DFT results

Q: What does r2SCAN give for Y8P3NSe4 in R-3m?
A: The CIE 1976 lightness is 47, the color coordinate a* is 3, the b* value is -16 and the chroma (C*_ab) is 16.

Q: What does r2SCAN+U+rVV10 give for CsTlNiI4 in P21/m?
A: The formation energy from the elements is -0.8 eV/atom.